{"compound": "Sc2InY2N5", "space_group": "Immm, No. 71", "system": "(010) surface, t_film = 4.7 Å", "method": "revTPSS", "remark": "doubtful: it includes the strain energy of another functional's geometry", "surface energy [J/m²]": 1.03}
{"compound": "FeCl2", "space_group": "R-3m", "system": "sheet, 3 layers", "method": "GGA-PBEsol", "net magnetic moment [μB per atom]": 1.33}
{"compound": "NiCu", "space_group": "P-6m2", "method": "SevenNet-0 (machine-learned potential)", "volume [Å³ per atom]": 11.2}
{"compound": "PdNiSi2", "space_group": "P2_1, No. 4", "system": "(001) surface, t_film = 9.3 Å", "method": "GGA-PBE", "remark": "doubtful: it includes the strain energy of another functional's geometry", "surface energy [J/m²]": 0.63}
{"compound": "Ca6As3BrCl2", "space_group": "P31m, No. 157", "method": "MS2", "formation energy [eV per atom]": -1.67}
{"compound": "InGa2Sb3", "space_group": "I-4m2, No. 119", "system": "(100) surface, t_film = 6.6 Å", "method": "PBEsol+D3", "remark": "doubtful: it includes the strain energy of another functional's geometry", "surface energy [J/m²]": 0.70}
{"compound": "Pt2GeSi", "space_group": "Pmn2_1, No. 31", "system": "(100) surface, t_film = 5.4 Å", "method": "GGA-PBE", "density of states within about 0.2 eV of the Fermi level [states/eV per atom]": 0.439}
{"compound": "Li2TaNbO6", "space_group": "R3", "system": "neutral Nb-on-Li antisite (site 2 of 2), 40-atom cell", "method": "GGA-PBEsol", "remark": "doubtful: the moment doesn't fit the electron count, so bands are partly filled on this k-mesh", "net spin moment of the cell [μB]": 1.432, "largest spin moment on one atom [μB]": 0.469}
{"compound": "TaW3S8", "space_group": "Pmm2", "method": "PBE+D3(BJ)", "density of states within about 0.4 eV of the Fermi level [states/eV per atom]": 0.217}
{"compound": "Ga3AlP2As2", "space_group": "P1, No. 1", "system": "lead incorporated on the aluminum sublattice, 1 out of 4", "method": "GGA-PBEsol", "remark": "doubtful", "net spin moment of the cell [μB]": 0.408, "largest spin moment on one atom [μB]": 0.043}
{"compound": "ZrSSe", "space_group": "P3m1", "system": "sheet, 3 layers", "method": "HSE06@PBE", "remark": "doubtful", "electron affinity [eV]": 4.72}
{"compound": "hexagonal-diamond Ge", "space_group": "P63/mmc", "system": "(11-20) surface, 16.2 Å film, hydrogen-capped", "method": "RPBE", "electron affinity [eV]": 3.47}
{"compound": "In2GaP3", "space_group": "P3m1, No. 156", "method": "GGA-PBEsol", "lattice constant a [Å]": 4.053, "lattice constant c [Å]": 9.958, "density [g/cm³]": 4.599, "mean distance to the nearest neighbour [Å]": 2.447, "shortest distance between two atoms [Å]": 2.351}
{"compound": "SnGeS4", "space_group": "P2/m", "method": "r²SCAN", "calculated band gap [eV]": 1.10}
{"compound": "GaSb", "system": "germanium incorporated on the antimony sublattice, 1 out of 16", "method": "PBE+D3(BJ)", "remark": "doubtful: it includes the strain energy of another functional's geometry", "substitution energy [eV]": 0.30}
{"compound": "Ag3ClBr2", "space_group": "P-3m1", "system": "Mg substituting for Ag (next to 3 Br and 3 Cl), 1 in 12", "method": "revPBE+D3(BJ)", "remark": "doubtful: it includes the strain energy of another functional's geometry", "substitution energy [eV]": -1.54}